MACE-MPA-0 (machine-learned potential) predicts that PbHfSn$_{2}$O$_{6}$ (P4mm) has a mean atomic volume of 14.4 A^3/atom.
MACE-MPA-0 (machine-learned potential) predicts that Ni$_{2}$Ru$_{3}$Mo (Amm2) (-2% uniaxial deformation along [100]) has a mean atomic volume of 13.2 A^3/atom.
DFT (LDA) gives Sc$_{3}$Se$_{2}$S$_{2}$ (C2/m) (+2% uniaxial deformation along [010]) a density of electronic states g(E) within roughly 0.2 eV on either side of the Fermi level of 0.466 states/eV per atom.
PET-OMat-S (machine-learned potential) gives In$_{2}$Au$_{2}$Cu (P$\bar{3}$m1) a softest optical mode frequency at q = 0 (negative if unstable) of 39.17 cm^-1.
DFT (LDA) gives rutile-type TaO$_{2}$ a density of electronic states g(E) within roughly 0.2 eV on either side of the Fermi level of 0.387 states/eV per atom.
r²SCAN+rVV10 gives S (I4/mmm) a computed band gap of 0.00 eV. Experimentally, S (Fddd) has a band gap of 2.5 eV.
PET-OMAD-S (machine-learned potential) predicts that GaCuLa (P6$_{3}$/mmc) (remark: without LO-TO splitting) has a top zone-centre optical mode of 172 cm^-1.
DFT-HSE06 predicts that SrLaAgSe3 (C2/m) (+0.75% biaxial strain in the (010) plane) has a computed band gap of 1.74 eV.
SOGGA gives Ti$_{6}$ZrC$_{2}$N$_{5}$ (Cm) (remark: doubtful: it includes the strain energy of another functional's geometry) a formation enthalpy of -1.64 eV atom⁻¹.
MACE-MPA-0 (machine-learned potential) predicts that RhCu2 (Cmcm) has a formation enthalpy of 0.06 eV atom⁻¹.
DFT-HSE06 predicts that Ni$_{7}$Ir$_{5}$ (P3m1) has a computed band gap of 0.00 eV.
DFT-r2SCAN gives Mg3Pt4Ga (P4/mmm) a single-crystal elastic constant C33 of 179.3 GPa, a single-crystal elastic constant C44 of 80.29 GPa, a VRH Poisson's ratio of 0.330, a polycrystalline longitudinal sound velocity of 4.209 km s⁻¹, a transverse wave speed c$_{T}$ in a polycrystalline solid of 2.123 km s⁻¹ and a Debye temperature from elastic wave velocities of 285.4 K.